Computed values

* ordered MgAs0.5P1.5 [C2]: r2SCAN harmonic average of the effective mass of holes over crystal directions 0.354 m_0
* LaIrAl [P-62m]: PBEsol DOS within ~0.2 eV of E_F 0.748 states/eV per atom, G_VRH 35.20 GPa, E_VRH 95.50 GPa, second-order elastic constant C11 138.6 GPa, second-order elastic constant C12 80.02 GPa, second-order elastic constant C13 101.1 GPa
* Co3NiSi8 [Pm-3m], +4.5% biaxial strain in the (110) plane: r2SCAN room-temperature resistivity 15 micro-ohm cm
* Ti6Ga2C [P-62m]: PBEsol heat of formation -0.5 eV/atom
* ordered InAs0.8Sb0.2 [I-4m2], +1.6% uniaxial strain along [001]: PBEsol strain energy E_s 1.059 meV atom⁻¹, σ_uniaxial (tensile > 0) 0.735 GPa
* LuIr [P63/mmc]: PBEsol DOS within ~0.2 eV of E_F 0.953 states/eV per atom, average band velocity magnitude at E_F 3.732 10⁵ m/s, G_VRH 44.31 GPa, E_VRH 119.1 GPa, second-order elastic constant C11 161.2 GPa, second-order elastic constant C12 81.38 GPa
* lanthanum lutetium oxide (LaLuO3) [P-6m2]: PBEsol second-order elastic constant C13 53.22 GPa, second-order elastic constant C33 334.4 GPa, second-order elastic constant C44 31.91 GPa, Poisson's ratio (Hill) 0.341, isotropic aggregate V_P 5.155 km/s, S-wave velocity of the polycrystalline material 2.534 km/s
* Sc3In3AlN7 [R3m]: PET-OMAD-S (machine-learned potential) V/N 11 Å3/atom
* ordered ZrTe0.75Se1.25 [Cm]: r2SCAN+rVV10 (remark: doubtful: it includes the strain energy of another functional's geometry) heat of formation -1.4 eV/atom
* TiSi5C6 [R3]: GFN1-xTB (tight binding) V/N 11 Å3/atom
* PbSc2RuO6 [R3]: LDA+SOC DOS within ~0.2 eV of E_F 0.495 states/eV per atom, max. atomic spin moment m_s 1.346 Bohr magnetons, maximum magnitude of the site-projected orbital moment 0.090 Bohr magnetons
* MgScInSi [Pmmm]: HSE06 DOS within ~0.2 eV of E_F 0.375 states/eV per atom, average band velocity magnitude at E_F 6.931 10⁵ m/s, G_VRH 34.26 GPa, E_VRH 88.29 GPa, Poisson's ratio (Hill) 0.288, isotropic aggregate V_P 5.056 km/s
* Pb2CdS3 [Cmcm]: LDA V/N 23 Å3/atom
* La3CSn [Pm-3m]: PBEsol V/N 27 Å3/atom
* NdNi4In [F-43m], on the lattice of NdNi4Cd: PBEsol magnetization M 0.5 μB/atom
* Al8P3As4Sb [Pm]: PET-OMat-S+D3(BJ) (machine-learned potential) V/N 22 Å3/atom
* SrGaAlS4 [P4/nbm]: HSE06 CBM effective mass 0.38 m_0
* Cu3Y3SeS5 [P31m]: rev-vdW-DF2 (remark: doubtful) CBM effective mass 0.16 m_0
* Gd3GaO [Pm-3m]: PBEsol+SOC (remark: not the ground state) DOS within ~0.2 eV of E_F 1.109 states/eV per atom, max. atomic spin moment m_s 6.771 Bohr magnetons, maximum magnitude of the site-projected orbital moment 0.086 Bohr magnetons
* zinc blende gallium nitride, at 12 GPa: TASK theoretical E_g (direct) 3.109 eV [experiment: GaN (zinc blende, F-43m) at ambient pressure: band gap = 3.28 eV (direct)]
* 2H-tungsten ditelluride, +1.6% uniaxial strain along [0001]: LDA strain energy E_s 0.869 meV atom⁻¹, σ_uniaxial (tensile > 0) 0.688 GPa
* Cu7Ge [Fm-3m], +2.25% shear strain between [110] and [001]: r2SCAN DOS within ~0.2 eV of E_F 0.257 states/eV per atom, strain energy E_s 1.700 meV atom⁻¹, tangential stress 2.021 GPa
* Sc2GeSe [R-3m], +2.25% shear strain between [0001] and [1-100]: HSE06 theoretical electronic band gap 0.0 eV
* Ni3Ge [I4/mmm]: HISS DOS within ~0.2 eV of E_F 0.317 states/eV per atom, average band velocity magnitude at E_F 7.599 10⁵ m/s